Simulation summary

Crystal	Symmetry	Method	Shear modulus of elasticity [GPa]	Young's modulus (Y) [GPa]	Lateral contraction ratio ν	Density ρ [g/cc]	Bulk modulus (K) [GPa]	Universal anisotropy index (5G_V/G_R + K_V/K_R − 6)
GeSbF5	P1	r²SCAN+rVV10	9.0	22.8	0.27	4.33	16.3	2.3
InPd9Cr2	P4/mmm	r2SCAN	54.1	146	0.35	10.7	166	1.5
SrIn2Se4	I422	r²SCAN+rVV10	19.3	48.4	0.26	5.20	32.3	0.48
Ca2ZnF6	P21/c	r2SCAN	24.0	59.4	0.24	3.48	31.8	1.7